{"formula": "a-InGaZnO4 cooled at a rate of 270 × 10¹² K/s", "case": "O atom (bonded to 2 In and 2 Zn; 3.59 Å from the defect) at an O vacancy holding one H (charge -1; as H on metal; the missing O was bonded to 1 In, 1 Ga and 1 Zn; nearest metals Zn at 1.6 Å, In at 2.0 Å, Ga at 2.5 Å, Zn at 3.1 Å and Zn at 3.5 Å)", "xc": "r2SCAN meta-GGA", "remark": "not checked against measurements; a learned potential made the glass; it may ionize in a larger cell; metals trap two of the electrons, and in HSE06 such forms are almost never as stable as charge +1; includes a lasting rearrangement of the glass; without the cell's charged background, about 0.2 eV higher per unit of positive charge; with the core hole its sign may differ", "initial-state ΔBE(O 1s) vs. the O mean in the defect-free film [eV]": -0.08, "initial-state ΔBE(O 1s) vs. the same atom without the defect [eV]": -0.01}
{"formula": "SiF2I_ad → SiF2_ad + I_ad on IrSi (011) (Si-terminated, axes b < a < c)", "xc": "rev-vdW-DF2", "r(Si···I) of the scissile bond in the transition structure [Å]": 2.85, "rigid-slab imaginary frequency at the first-order saddle point, given as a positive number [cm^-1]": 22, "total net Bader charge of the adsorbed species in the TS geometry [e]": 0.16, "ZPE correction to the forward barrier [eV]": -0.01}
{"formula": "wurtzite Ga0.75Sc0.25N doped with 12.5% B on the cation sites", "case": "no applied stress, one SQS realization with cell contents Ga30Sc12B6N48, uniformly poled (one domain)", "xc": "DFT-LDA", "remark": "not checked against measurements", "piezoelectric modulus e33 [C/m²]": 2.23, "piezoelectric modulus e31 [C/m²]": -0.48, "piezoelectric modulus e15 [C/m²]": -0.20, "effective thin-film piezoelectric coefficient e31,f [C/m²]": -1.60}
{"formula": "diamond cubic Si", "sg": "Fd-3m", "case": "B on Si's site next to N on Si's site, charge -1, spin 1/2, about C3v symmetry, nucleus: Si with 4 Si at 2.36 to 2.39 Å, 8.16 Å from the atom with the most spin, mean of 6 alike", "xc": "PBEsol on HSE06 geometries", "remark": "sensitive to the k-mesh", "Voronoi atomic spin population ρ [electrons]": 0.004}
{"formula": "a-SiO2 with a surface OH coverage of 4.1 per nm²", "case": "H2 adsorbed on a full inhibitor layer of (dimethylamino)trimethylsilane (bound by SiMe3(NMe2) + H* → SiC3H9* + C2H7N; 2.8 per nm²), cell footprint 1.45 nm²", "xc": "transition-state theory on optB88-vdW//r²SCAN+rVV10", "remark": "r2SCAN+rVV10 missed its lab check on layers' densities and losses; one patch of a glass that a learned potential made; the slab has a lower form", "base-10 logarithm of the rate constant for desorption of the intact molecule in s⁻¹ at 150 °C": 11.7, "base-10 logarithm of the rate constant for desorption of the intact molecule in s⁻¹ at 250 °C": 11.6, "base-10 logarithm of the rate constant for desorption of the intact molecule in s⁻¹ at 350 °C": 11.5, "base-10 logarithm of the rate constant for desorption of the intact molecule in s⁻¹ at 450 °C": 11.4}
{"formula": "c-BN", "case": "Si_B-V_N, charge -2, atom: Si with 3 B at 1.94 Å and 3 N at 2.04 Å, part of the defect", "xc": "r²SCAN ΔSCF", "remark": "such values missed their lab check; the frozen core may make Si's shifts 10 to 20% too large", "Si 2p BE shift referenced to the silicon-on-boron defect with charge +1 [eV]": -6.08, "initial-state contribution to the Si 2p core-level shift relative to substitutional Si on the B site in charge state +1 [eV]": -5.47, "final-state relaxation contribution to the Si 2p BE shift (reference: Si on the B sublattice at charge +1) [eV]": -0.61}
{"formula": "the reaction CN* → C* + N* on Mo(111)", "xc": "harmonic transition-state theory on rev-vdW-DF2", "remark": "this method missed its lab check on barriers", "base-10 logarithm of the forward reaction rate constant in s⁻¹ at 200 °C": 5.0, "base-10 logarithm of the forward reaction rate constant in s⁻¹ at 300 °C": 6.4, "base-10 logarithm of the forward reaction rate constant in s⁻¹ at 400 °C": 7.4, "300 °C reverse rate constant per site at unit coverages, log10(k/s⁻¹)": 4.8}
{"formula": "the gas-phase reaction MoCl5 + Si(O)(OSiH3)2 → Mo(OSiCl(OSiH3)2)Cl4", "case": "second reactant: a molecular model of a silanone, which is an Si=O; surface modeled: silica", "xc": "ωB97X-D3(BJ)", "entropy of reaction at 298 K and 1 bar [J/(mol K)]": -199.1, "reaction zero-point energy change ΔE_ZPE [kJ/mol]": 7.4}